We ran LAK on r2SCAN+rVV10 geometries on 2H-phase MoSe2 (P63/mmc) with 1% S-for-Se substitution (dopant concentration 3.2×10²⁰ cm⁻³) (bulk layered material, ordered neutral dopants, lattice constants fixed at pristine r2SCAN+rVV10 values, SOC neglected) (remark: not checked against measurements) and found that its ΔEV on doping (host-core aligned) is 0.004 eV, its remaining spectral weight at the top of the valence band is 100 %, its VBM weight on S is 0.3 %, its doping-induced conduction band edge shift (aligned at the host cores) is 0.004 eV, its Bloch character retained by the conduction band edge is 100 % and its S character of the CBM is 0.2 %.